Computed values

With HSE06 hybrid DFT, we obtain for Mg7S2Se2Te3 in R3m (-1.5% biaxial strain in the (11-20) plane) an atomic volume of 27.7 Å³/atom.
With r2SCAN meta-GGA, we obtain for ordered Hf0.25Zr0.25Ti0.5Si2 in Pm (-1.6% biaxial strain in the (100) plane) a longest Zr–X distance (X = first-shell neighbor) of 2.873 Å and a lattice strain perpendicular to the (100) planes of 1.001 %.
With GGA-PBEsol, we obtain for CuCoSn4 in I422 an average DOS within approximately ±0.2 eV of the Fermi level of 0.593 states/eV per atom.
With HLE17, we obtain for NaSnTe2 in I4/mcm an average DOS within approximately ±0.2 eV of the Fermi level of 0.305 states/eV per atom.
With GGA-PBEsol, we obtain for BaSrNi2Rh4In8 in P2/m a formation enthalpy of -0.33 eV per atom.
With r2SCAN+rVV10, we obtain for ordered VTa0.5Nb0.5O4 in Cmm2 (spins ferromagnetic) (remark: doubtful: it includes the strain energy of another functional's geometry) a formation enthalpy of -2.91 eV per atom.
With GGA-PBEsol, we obtain for K2Ti4O9 in C2/m (at 8 GPa) an atomic volume of 12.0 Å³/atom.
Calculations on VMnCo4Ga2 in R-3m (+1.5% biaxial strain in the (0001) plane) with r2SCAN meta-GGA yield a lattice strain perpendicular to the (0001) planes of -0.789 %.
Calculations on zircon-type HfSiO4 (-0.5% uniaxial strain along [001]) with AM05 yield a calculated minimum direct energy gap of 5.750 eV.
Calculations on BaEr2MnO5 in Immm with rigid-ion Morse (force field) yield a bulk modulus B_0 of 121 GPa.
With mTASK, we obtain for CsNbI5Cl in P1 (remark: doubtful) a hole effective mass (harmonic mean over directions) of 0.804 m0.
Calculations on YZr2Co4Zn in R-3m with MACE-MPA-0 (machine-learned potential) (remark: doubtful: it relaxed to a cell whose proportions differ from the given one's by over 8%) yield an atomic volume of 16.0 Å³/atom.